{"compound": "the aqueous cleavage of the Si-H bond of Si(OSiH3)3-H (a cluster model of silicon's native oxide) by OH⁻", "system": "3 further explicit waters, etchant at 1 mol/L, associative path", "method": "ωB97M-V/C-PCM//B3LYP-D4", "remark": "this method missed its lab check", "G_rel of the product complex (25 °C, reference: infinitely separated reactants) [kJ/mol]": -106.6}